1. triclinic Br4 P2 [P-1, No. 2], (11-1) slab: r2SCAN+D4 E_surf 0.11 J/m²
2. cubic Ge1 Ru2 Ti1 [Fm-3m, No. 225], (110) slab: DFT (r2SCAN) E_surf 2.42 J/m²
3. Cu2MnAl Heusler alloy [Fm-3m, No. 225], (331) slab: DFT (r2SCAN) E_surf 1.73 J/m²
4. Hg4Te3Se [Pmn21], (120) surface: r2SCAN+rVV10 (remark: perhaps lowered by a distortion) E_surf 0.22 J/m²
5. tetragonal In1 S3 Sc1 [I41/amd, No. 141], (211) slab: DFT (r2SCAN) (remark: may be polar) E_surf 0.58 J/m²
6. tetragonal B2 Fe1 Mn2 [P4/mbm, No. 127], (201) slab: DFT (r2SCAN) E_surf 2.62 J/m²
7. cubic Au1 Ba2 Bi1 [Fm-3m, No. 225], (110) slab: DFT (r2SCAN) E_surf 0.48 J/m²
8. HfNbO4 [I41md], (310) surface: DFT (r2SCAN) E_surf 1.16 J/m²